compound & space group & case & functional & result \\
\hline
NiAu$_{2}$Zn$_{3}$ & P4/mmm & - & SevenNet-0 (machine-learned potential) & lowest optical phonon at the zone centre (negative if imaginary) 27.10 cm⁻¹ \\
Ba$_{5}$Ta$_{4}$O$_{15}$ & P$\bar{3}$m1 & -1.6% uniaxial strain along [1-100] & DFT (r2SCAN) & lowest optical phonon at the zone centre (negative if imaginary) 64.88 cm⁻¹ \\
CH$_{3}$Cl & Cmc2$_{1}$ & at 1.5 GPa & optB88-vdW & lowest optical phonon at the zone centre (negative if imaginary) 99.50 cm⁻¹ \\
chalcopyrite CuBSe$_{2}$ & - & +0.5% biaxial strain in the (001) plane & DFT (r2SCAN) & lowest optical phonon at the zone centre (negative if imaginary) 77.00 cm⁻¹; mean electronic relative permittivity 8.820; long-wavelength refractive index (mean over directions) 2.970 \\
α-germanium telluride & R3m & -0.5% uniaxial strain along [1-100] & DFT (PBEsol) & lowest optical phonon at the zone centre (negative if imaginary) 75.25 cm⁻¹ \\
MoWSi$_{2}$C$_{4}$ & P3m1 & - & DFT (PBEsol) & lowest optical phonon at the zone centre (negative if imaginary) 66.07 cm⁻¹ \\
CdZn$_{4}$S$_{4}$Te & R3m & on the lattice of MgZn4S4Te & MACE-MPA-0 (machine-learned potential) & lowest optical phonon at the zone centre (negative if imaginary) 28.63 cm⁻¹ \\
YFe$_{2}$P$_{2}$ & I4/mmm & - & DFT (PBEsol) & lowest optical phonon at the zone centre (negative if imaginary) 168.8 cm⁻¹ \\
AgCuIn$_{2}$S$_{4}$ & I$\bar{4}$ & at 4 GPa & DFT (PBEsol) & lowest optical phonon at the zone centre (negative if imaginary) 39.54 cm⁻¹ \\
Pd$_{4}$Mg$_{3}$Al & I4/mmm & - & hybrid DFT (HSE06) & lowest optical phonon at the zone centre (negative if imaginary) 96.46 cm⁻¹ \\
beta-tin & I4$_{1}$/amd & +1% uniaxial strain along [100] & hybrid DFT (HSE06) & lowest optical phonon at the zone centre (negative if imaginary) 46.32 cm⁻¹ \\
Ga (gallium) & R$\bar{3}$m & at 2 GPa & PET-OMat-S (machine-learned potential) & lowest optical phonon at the zone centre (negative if imaginary) 53.82 cm⁻¹ \\